ωB97M-V/SMD//B3LYP-D4 with no outer waters gives [Y(HO$_2$)(OH)(H$_2$O)$_5$]+ in aqueous media (distorted dodecahedral, singlet, ligand bound by 1 O and 1 OH, protonated at coordinated O; ligand, in any protonation state: peroxide) a Wiberg bond order between yttrium and the coordinating oxygen of the ligand of 0.45, a Wiberg bond order from Y to the ligand's OH of 0.23, a bond order between yttrium and coordinated OH⁻ from Wiberg analysis of 0.69, a smallest Y–O(water) Wiberg bond index (WBI) of 0.27 and an Y–H₂O Wiberg bond order (highest value) of 0.29.